Simulation summary

DFT (r2SCAN) predicts that rhombohedral Mg2Pd5CdBi2 (space group #160) has a density of 10.23 g/cc, a cohesive energy per atom of 3.40 eV/atom and a DOS at the Fermi level of 0.323 per eV per atom. r²SCAN+D4 gives monoclinic BiSbI4Cl2 (space group #8) an electron DOS mass of 1.52 mₑ, a minimum interband spacing to the next-higher band over near-edge electron states of 0.28 eV, a m*_e along the lightest axis of 0.18 mₑ, an effective electron mass m_n* in the direction of largest mass of 7.41 mₑ, a CB to CB+1 separation ΔE at the CBM k-point of 1.02 eV and a DOS effective mass m_d* for holes of 3.24 mₑ. r²SCAN, for the best-conducting or the mean polarisation gives CsNb3S6 (space group P-31m) a ħω_p of the lowest plasmon (most conductive polarisation or polarisation average) of 2.30 eV. DFT (r2SCAN) gives orthorhombic CaSiB (space group #71) a cell volume per atom of 16 A^3/atom. an optimally tuned hybrid (PBE-based, with a spin-orbit correction) predicts that cubic ScIn2GaCl6 (space group #225) has a calculated smallest vertical gap minus fundamental gap at the optimally tuned hybrid level of 0.20 eV. hybrid DFT (HSE06) gives rhombohedral MgGaF3 (space group #160) a calculated E_gap of 4.7 eV. DFT (r2SCAN) gives Hf2ON2 (space group Immm) a formation energy from the elements of -2.3 eV/atom. r²SCAN+rVV10 gives triclinic KNaLuF5 (space group #2) a static k value of 7. linear response in PBEsol predicts that tetragonal Ba5Ga (space group #123) has an electron-phonon coupling constant λ of 1.15. a calculation of effective masses (r²SCAN on HSE06's structure, without spin-orbit coupling) gives cubic RhPS (space group #198) an energy separation between the VBM and the opposite-spin valence band edge of 0.00 eV. r²SCAN+rVV10 predicts that tetragonal RbTl4Te3 (space group #123) has a net spin moment of 0.0 μB/atom. DFT (r2SCAN) predicts that NdTiTaO6 (space group Pmc21) (remark: without LO-TO splitting) has a highest optical phonon frequency at Γ of 885 1/cm. r²SCAN+D4 gives monoclinic ThTe2I2 (space group #12) a calculated Kane energy E_P of the lowest direct interband transition of 0.05 eV. r²SCAN+rVV10 predicts that TlC2O2 (space group C2/m) has a calculated E_gap of 2.1 eV. DFT-PBEsol predicts that Heusler Ni2TiAl has a ρ(300 K) for 8 nm × 8 nm wire of 48.4 uOhm cm. DFT (r2SCAN) predicts that tetragonal Ti2Be (space group #140) has a formation energy from the elements of -0.1 eV/atom.